DFT results

surface step MoBr* + H* → Mo* + HBr* on a Mo(110) surface | RPBE//rev-vdW-DF2 (remark: this method puts whole depositions too far uphill) | energy change of the surface reaction, each species adsorbed on its own 2.26 eV
gaseous Zn(CF3)2, name: bis(trifluoromethyl)zinc | PBE0-D3(BJ)//ωB97X-D3(BJ) (remark: not checked against measurements) | adiabatic IP 9.99 eV | adiabatic electron affinity EA_ad 0.98 eV | vertical electron detachment energy of the anion 2.17 eV
Ge(100)-(2×1) with each dimer carrying OH on one atom and H on the other, OH always on the same side of the row, reaction O-H* + SiH3(NiPr2) → O-SiH3* + HNiPr2 (first ligand exchange), periodic surface cell, 1.28 nm² | RPBE//r2SCAN+rVV10 (remark: r2SCAN+rVV10 missed its lab check on barriers; a higher saddle may lie on the way) | activation barrier from the adsorbed state 0.56 eV | ΔETS with reactants at infinite separation as reference 0.99 eV
the reaction CH3NCH2* → CH3NCH* + H* on Si-terminated MnP-type RhSi(011) (axes b < a < c) | rev-vdW-DF2 (remark: this method missed its lab check) | reaction barrier measured from the adsorbed reactant 0.61 eV | apparent activation energy relative to the gas-phase reactant -0.87 eV
ferroelectric Pca2_1 Hf₀.₅Zr₀.₅O₂(001) film sandwiched between Mo(110) electrodes under short-circuit conditions, 8 cation planes thick, ordered alloy, bcc Mo strained to fit the film, abrupt single-domain model, polarization counted from cubic fluorite, with 1/2 O removed and 1/2 N added for each outermost cation at its top interface, polarized toward the top interface | r2SCAN+rVV10 (remark: not checked against measurements; includes any change in the interface's reconstruction) | energy change from the stoichiometric interface (relative to O2 and N2 at 0 K, uncorrected) 2.03 eV per O replaced
the Σ77 (8-23)[11-2] symmetric tilt grain boundary in CsCl-type RuAl | r2SCAN meta-GGA (remark: not checked against measurements) | specific grain boundary energy 1.832 J m⁻² | areal excess volume 0.31 angstrom
Co(CH3C(O)CHC(CH2)O)(acac)2 adsorbed on Al/Co-terminated CoAl(110), acac: acetylacetonate | optB88-vdW//rev-vdW-DF2 (remark: the same calculation in rev-vdW-DF2 missed its lab check; close to its periodic image, so may depend on the cell's size) | E_f (vs. Co(s), CH₄(g), H₂O(g), H₂(g)) 12.67 eV
elementary step CH₂NHC* + * → CHNHC* + H* on Ru(101̄1) | optB88-vdW//rev-vdW-DF2 (remark: not checked against measurements) | energy change of the surface reaction, each species adsorbed on its own -0.16 eV